Simulation summary

Compound	Space group	Method	Result	lab value
YbZn₁₁	I4₁/amd	r2SCAN	D(EF) with spin-orbit interaction 0.34 per eV per atom	-
PtS₂O₆F₂	P3̄	r²SCAN+rVV10	first-neighbor distance r(S–O) 1.45 Å; first-neighbor distance r(S–F) 1.56 Å; first-neighbor distance r(Pt–O) 2.24 Å	-
FeNbTe₃	P2₁/m	HSE06	calculated electronic band gap 0.32 eV	-
BaCa₆Mg₂	C2/m	r2SCAN	magnetic moment per atom 0.02 μB per atom	-
CoUS3	Pnma	r2SCAN	first-neighbor distance r(Co–S) 2.31 Å; first-neighbor distance r(U–S) 2.69 Å	-
IrPd2Ga2	Cmmm	r2SCAN	cell volume per atom 14.7 Å^3/atom	-
zinc-blende CdTe	F-43m	r²SCAN+rVV10	me* 0.10 m_e	electron mass = 0.11 m_e (298 K)
Mg₁₄CoSb	P6̄m2	r2SCAN	formation energy 0.03 eV/atom	-